{"compound": "wurtzite ZnO", "space_group": "P63mc", "system": "P dopant on an O site (P_O), net magnetization 0 μB (q = +7), 1 μB (q = +6)", "method": "DD-r2SCAN", "remark": "it has rearranged away from the named sites; the same atoms are lower as another defect; an unsure charge correction", "(7+/6+) CTL above the VBM [eV]": 0.86, "(7+/6+) CTL below the CBM [eV]": 2.49}